crystal  space group  system  theory  remark  result
Zn/Ge co-doped rocksalt GaN with 8.33% Zn and 8.33% Ge on the cation sites  -  stress-free, Ga40Zn4Ge4N48 SQS supercell, one configuration  HSE06 on r²SCAN+rVV10 geometries  this method missed its lab check  computed band gap (counting any defect levels) 1.6 eV
a-AlN  -  reaction Al-N + H2S → Al-SH + H-N of one molecule with one Al-N bond, attack at the Al of one AlN4 unit, on a typical 1.97 Å bond whose leaving N is shared by 4 Al at 89°, 107° and 112° to it  PBE0-D3(BJ) on r²SCAN+rVV10 geometries  the same calculation in r2SCAN+rVV10 missed its lab check on reaction energies; a learned potential made the glass; other bonds change too; the search is unsure in glasses with a metal; the molecule falls apart with no barrier  reaction energy ΔE referenced to the isolated molecule and the bare glass, negative if favorable 3.80 eV
SiOCN glass (H atomic fraction 11%, model stoichiometry Si40O40N18C10H14)  -  reaction Si-C + HBr → Si-Br + H-C of one molecule with one Si-C bond, for one representative 1.84 Å Si–C bond, attacked Si coordinated by 1 O and 3 C, leaving C by 2 H and 2 Si, at 105°, 109° and 114° to the breaking bond  transition-state theory on r²SCAN+rVV10  not checked against measurements; the glass is a bond-switching model; may be several orders of magnitude too high; the highest of 2 saddles; a higher saddle may lie on the way; no tunnelling or back reaction  log10 of the first-order rate constant in s⁻¹ at 25 °C for a molecule adjacent to the bond -40.5; base-10 logarithm of the per-bond reaction rate in s⁻¹ under equilibrium with the gas phase (p = 1 bar, T = 25 °C) -40.5
cubic GaP  -  V_{Ga}-Cd_{Ga} pair, energetically preferred configuration in each charge state  HSE06  the pair may not be bound; not checked against measurements  biaxial strain coefficient of the defect formation energy ((001) plane, tensile positive), lowest value over all orientations, charge state -4, Fermi energy at the valence-band edge 4 meV/%; max. slope of formation energy vs. (001) biaxial tensile strain across orientational variants of the defect, q = -4, E_F = VBM 25 meV/%; rate of change of the formation energy with uniaxial-stress tensile strain along [110], q = -4, Fermi energy at the valence band edge, lowest value over orientations 0 meV/%; maximum strain derivative of the defect formation energy over orientations, uniaxial tension along [110], charge state -4, Fermi level at the VBM 17 meV/%
β-Si3N4(10-10) with NH2 and NH coverages of 4.5 and 4.5 nm⁻²  -  band of the scissor of NH2 bonded to Si (mixed with the scissor of NH2 bonded to Hf and Si; the higher in wavenumber of 2 such; one mode per cell) at the reacting site after the step N-H* + Hf(NMe2)4 → N-Hf(NMe2)3* + HNMe2, 1.3 nm² supercell  r²SCAN+rVV10  not checked against measurements; the product may have lower forms  infrared band strength per cell for out-of-plane polarisation 9.4 km/mol
corundum (Al2O3)  -  Zn_{Al}-Ca_{Al} pair, charge -1, spin 1/2, about C1 symmetry, nucleus: Zn with 5 O at 1.90 to 2.25 Å, part of the defect, 2.33 Å from the atom with the most spin  HSE06  -  eQV_zz/h (⁶⁷Zn) 20.4 MHz; asymmetry parameter η 0.29; spin-up minus spin-down electron count in the atom's Voronoi cell 0.008 electrons; s contribution to the site's PAW-sphere spin magnetisation -0.005 electrons; atomic p spin population ρ_p (PAW sphere) -0.007 electrons; d-orbital spin population in the atom's PAW sphere 0.019 electrons
rutile GeO2 (P42/mnm) with a 6.25% Sb fraction on the Ge sublattice (2.2×10²¹ cm⁻³)  -  without spin-orbit coupling, periodic arrangement of neutral dopant atoms, undoped bulk r2SCAN cell dimensions  r2SCAN  the same calculation in HSE06 missed its lab check  computed doping-induced band gap change between the host-like band edges -0.062 eV
ordered Hf0.5Zr0.5O2  P21  K_{Hf}, alloy with an ordered atomic arrangement  HSE06  -  nearest-neighbor K-O distance (charge state +2) 2.44 Å; potassium displacement from the lattice site in the +2 charge state 0.41 Å; nearest-neighbor K-O distance (charge state +1) 2.39 Å; potassium displacement from the lattice site in the +1 charge state 0.43 Å; nearest-neighbor K-O distance (charge state -1) 2.39 Å; potassium displacement from the lattice site in the -1 charge state 0.39 Å
CH3OH(ads) → CH2OH(ads) + H(ads) on Ru(0001) at a CO precoverage of 5.9 nm⁻²  -  1.02 nm² surface supercell  RPBE//rev-vdW-DF2  any barrier to entering the layer is left out  TS energy vs. gas-phase reactant 0.96 eV
ZrSi2  Cmcm  Sc diffusion via vacancies, substitutional on the Zr site, bound to V_Zr, lattice parameters c < a < b  PBEsol on r²SCAN geometries  not checked against measurements; activation energies built on it missed their lab check  activation energy for migration in the [100] direction 5.19 eV; upper-bound migration barrier for diffusion in the (010) plane 5.39 eV; upper-bound activation energy for migration in three dimensions 5.64 eV; maximum saddle-point energy of the dopant-moving jumps, with the lowest dopant–vacancy pair as zero 5.13 eV
wurtzite AlN with B on 4.17% of the cation sites and Y on 4.17% of the cation sites  -  stress-free, one quasi-random Al44B2Y2N48 cell, uniform polarization reversal through the layered hexagonal structure  PBEsol  -  spontaneous polarization P_s (half the switched charge along c) 133.0 μC cm⁻²
hydroxylated α-cristobalite SiO2(101) (4.9 OH/nm², single silanols)  -  etch step (*O)SiF(CH3)2 + HF(g) + H2O(g) → *OH + H2O(g) + SiF2(CH3)2(g) (HF breaking the last Si-O back bond, with H2O as the proton's relay), 1.63 nm² supercell  HSE06-D3(BJ)//r²SCAN+rVV10 with a ωB97M-V cluster correction  not checked against measurements  ΔE_ads of the co-adsorbed reactant pair (negative if favorable) -1.26 eV; ΣE(isolated products) − ΣE(isolated reactants) 0.04 eV; reaction energy from separated reactants to adsorbed products -1.20 eV; energy required to desorb both gaseous products 1.24 eV
a Si dangling bond (backed by two O and one Si) with P in place of the Si near the interface of SiO2 on Si(111)  -  1.4 Å into the amorphous SiO2 from interface 1  r2SCAN  one site in one model; shallow levels aren't counted  q for all E_F within the Si band gap 0.00 e
gallium zinc oxide (amorphous, 5 Ga per 1 Zn)  -  Ga atom (with a share of the trapped electrons; neighbours O at 1.85, 1.90, 1.98 and 2.34 Å; nearest metal Ga at 2.39 Å; 4.15 Å from the defect) at interstitial H (charge -1; as a hydroxyl; nearest metals Ga at 2.4 Å, Zn at 2.5 Å, Zn at 2.5 Å, Ga at 2.6 Å and Ga at 2.7 Å)  r2SCAN  a learned potential made the glass; metals trap two of the electrons; includes a lasting rearrangement of the glass  s-electron gain inside the atomic sphere vs. the same atom with no defect 0.07
Ge-I  -  O_{i}-Sb_{Ge} pair, at the measured lattice, charge +1, C1 symmetry, local vibrational mode: the highest of 2, an asymmetric Ge-O-Ge stretch  r2SCAN  -  ν_harm(¹⁸O) − ν_harm(¹⁶O) for isotopic substitution of the defect O -43.5 1/cm
beta-Ga2O3  C2/m  Mg on Ga's site next to S on O's site, in its lowest form at each charge  r2SCAN  not checked against measurements  E(3+/1+) - E_VBM 0.77 eV; pressure dependence of the (+3/+1) level above E_V, d(E_T − E_V)/dP -14 meV/GPa; ∂(E_CBM − ε(+3/+1))/∂P 59 meV/GPa